Task: estimate the r²SCAN result for interstitial B near the interface of Si4O5N2 on Si(001) (0.5 Å into the amorphous Si4O5N2 from interface 2, bonded to 1 O + 2 Si at charge +1, bonded to 1 N + 1 O + 1 Si at charge -1) (remark: one site in one model; shallow levels aren't counted; its depth differs with its charge).
Answer: stable defect charge state q from VBM to CBM of Si 1 e

Task: estimate the r²SCAN result for La on Si's site near the interface of SiO2 on Si(001) (model 3) (d = 2.0 Å from interface 2 into a-SiO₂, local coordination 4 × O) (remark: one site in one model; shallow levels aren't counted).
Answer: stable defect charge state q from VBM to CBM of Si -1 e